Computed values

reaction Ru(CH2CHCHCH2)(PhEt)* → Ru(CH2CHCHCH)(PhEt)* + H* on Ru(0001) precovered with 10.1 H per nm², 1.59 nm² cell, PhEt: ethylbenzene
functional: rev-vdW-DF2
remark: this method missed its lab check on clean surfaces' barriers; the search may have missed a lower arrangement of the layer
energy of the transition state relative to the gas-phase reactant: -2.20 eV
energy of the transition state less that on the clean surface, both relative to the gas: 0.86 eV

H2O* → OH* + H* on Ir(111) precovered with 2.9 PF3/nm², cell cross-section 1.03 nm^2
functional: rev-vdW-DF2
remark: this method missed its lab check on clean surfaces' barriers; any barrier to entering the layer is left out
energy of the transition state relative to the gas-phase reactant: 0.28 eV

the reaction HCOOH* → HCOO* + H* on Rh(211) precovered with 1.7 (Cp) per nm², 1.78 nm² cell
functional: r2SCAN+rVV10//rev-vdW-DF2
remark: the same calculation in rev-vdW-DF2 missed its lab check on clean surfaces' barriers; the search may have missed a lower arrangement of the layer; any barrier to entering the layer is left out; the slab's lower magnetic state isn't used
energy of the transition state relative to the gas-phase reactant: -0.90 eV